First-principles data

Task: estimate the TASK on r2SCAN geometries result for cadmium-doped AlSb (F-43m) with a dopant concentration of 5.4×10²⁰ atoms/cm³ (3.12% of the aluminum replaced) (without spin-orbit coupling, r2SCAN+rVV10 cell size and shape kept as before doping, periodically spaced neutral dopants) (remark: the same calculation in HSE06 missed its lab check).
Answer: hole optical mass from rigid-band filling of the pure host to the same carrier concentration 0.409 m_0 and unscreened free-carrier plasma energy from rigid emptying of the undoped host's valence bands to the same hole concentration 1.34 eV

Q: What does TASK on r2SCAN geometries give for Be-substituted BAs (F-43m, B-site dopant fraction 3.12%, dopant concentration 1.1×10²¹ cm⁻³) (periodic charge-neutral doping, pristine r2SCAN lattice constants, SOC not included) (remark: the same calculation in HSE06 missed its lab check)?
A: The hole optical mass from rigid-band filling of the pure host to the same carrier concentration is 0.311 m_0 and the unscreened free-carrier plasma energy from rigid emptying of the undoped host's valence bands to the same hole concentration is 2.25 eV.

Task: estimate the LAK on r2SCAN geometries result for sulfur-doped AlP (F-43m) with a dopant concentration of 7.6×10²⁰ atoms/cm³ (3.12% of the phosphorus replaced) (periodic charge-neutral doping, pristine r2SCAN lattice constants, SOC not included) (remark: the same calculation in HSE06 missed its lab check).
Answer: m*_opt (undoped host, rigid bands, same electron concentration) 0.450 m_0 and unscreened plasma energy Ep for an equal density of conduction electrons in the frozen band structure of the undoped crystal 1.53 eV

Task: estimate the TASK on r2SCAN geometries result for sulfur-doped GaP (F-43m) with a dopant concentration of 3.9×10²⁰ atoms/cm³ (1.56% of the phosphorus replaced) (periodic charge-neutral doping, pristine r2SCAN lattice constants, SOC not included) (remark: the same calculation in HSE06 missed its lab check).
Answer: m*_opt (undoped host, rigid bands, same electron concentration) 0.356 m_0 and unscreened plasma energy Ep for an equal density of conduction electrons in the frozen band structure of the undoped crystal 1.22 eV

Q: What does r2SCAN meta-GGA give for W-doped cubic SrTiO3 (Pm-3m) with 6.25% of the Ti sites substituted (1.0×10²¹ cm⁻³) (periodic charge-neutral doping, pristine r2SCAN lattice constants, SOC not included) (remark: the same calculation in HSE06 missed its lab check)?
A: The m*_opt (undoped host, rigid bands, same electron concentration) is 0.783 m_0 and the unscreened plasma energy Ep for an equal density of conduction electrons in the frozen band structure of the undoped crystal is 1.92 eV.

Q: What does r2SCAN meta-GGA give for AlSb (F-43m) with Te on 3.12% of the Sb sites (5.4×10²⁰ cm⁻³) (periodic array of neutral dopants, at the undoped r2SCAN+rVV10 lattice, no spin-orbit coupling) (remark: the same calculation in HSE06 missed its lab check; the sampled k-points may miss some valleys)?
A: The electron optical mass in the jellium-doped pure host at equal carrier density is 0.412 m_0 and the unscreened ωp of the jellium-compensated pristine host at equal electron concentration is 1.34 eV.

Task: estimate the LAK on r2SCAN geometries result for Zn-substituted BAs (F-43m, B-site dopant fraction 6.25%, dopant concentration 2.3×10²¹ cm⁻³) (periodic charge-neutral doping, pristine r2SCAN lattice constants, SOC not included) (remark: the same calculation in HSE06 missed its lab check).
Answer: hole optical mass from rigid-band filling of the pure host to the same carrier concentration 0.388 m_0 and unscreened free-carrier plasma energy from rigid emptying of the undoped host's valence bands to the same hole concentration 2.85 eV

Q: What does LAK on r2SCAN geometries give for heavily doped Si (Fd-3m) with Be substituting for 1.56% of the host atoms (7.7×10²⁰ cm⁻³) (periodic charge-neutral doping, pristine r2SCAN lattice constants, SOC not included) (remark: the same calculation in HSE06 missed its lab check)?
A: The hole optical mass from rigid-band filling of the pure host to the same carrier concentration is 0.409 m_0 and the unscreened free-carrier plasma energy from rigid emptying of the undoped host's valence bands to the same hole concentration is 2.29 eV.

Task: estimate the r2SCAN on r2SCAN+rVV10 geometries result for 2H-WSe2:Sb (P63/mmc, 6.25% Se-site substitution, [Sb] = 2.0×10²¹ cm⁻³) (ordered uncharged dopants in a bulk layered crystal, r2SCAN+rVV10-optimized lattice of the undoped material, spin-orbit effects ignored) (remark: the same calculation in HSE06 missed its lab check; the sampled k-points may miss some valleys).
Answer: optical mass of the pristine host at the same hole density with compensating jellium 0.911 m_0 and bare plasma energy of the undoped host with the same number of holes in jellium 1.75 eV

Q: What does TASK on r2SCAN geometries give for S-substituted GaP (F-43m, P-site dopant fraction 6.25%, dopant concentration 1.5×10²¹ cm⁻³) (periodic charge-neutral doping, pristine r2SCAN lattice constants, SOC not included) (remark: the same calculation in HSE06 missed its lab check)?
A: The m*_opt (undoped host, rigid bands, same electron concentration) is 0.399 m_0 and the unscreened plasma energy Ep for an equal density of conduction electrons in the frozen band structure of the undoped crystal is 2.31 eV.

Q: What does LAK on r2SCAN geometries give for sulfur-doped BAs (F-43m) with a dopant concentration of 5.7×10²⁰ atoms/cm³ (1.56% of the arsenic replaced) (periodic charge-neutral doping, pristine r2SCAN lattice constants, SOC not included) (remark: the same calculation in HSE06 missed its lab check)?
A: The m*_opt (undoped host, rigid bands, same electron concentration) is 0.335 m_0 and the unscreened plasma energy Ep for an equal density of conduction electrons in the frozen band structure of the undoped crystal is 1.53 eV.

Q: What does r2SCAN on r2SCAN+rVV10 geometries give for 2H-MoSe2 (P63/mmc) substitutionally doped with chlorine to 5.0×10²⁰ cm⁻³ (1.56% of the selenium sites) (bulk van der Waals crystal, ordered neutral dopants, lattice fixed at undoped-host r2SCAN+rVV10 values, 3m site, without spin-orbit coupling) (remark: the same calculation in HSE06 missed its lab check; another form is close in energy, and other methods may prefer it)?
A: The m*_opt (undoped host, rigid bands, same electron concentration) is 0.668 m_0 and the unscreened plasma energy Ep for an equal density of conduction electrons in the frozen band structure of the undoped crystal is 1.02 eV.